First-principles data

Formula & Space group & System & Method & Conduction-band effective mass [m0] \\
\hline
ordered Cd0.5Zn0.5Te & P3m1, #156 & biaxially strained by -0.8% in the (0001) plane & PBE+D3(BJ) & 0.08 \\
BiTaC2 & P63mc & - & DFT-PBE & 0.56 \\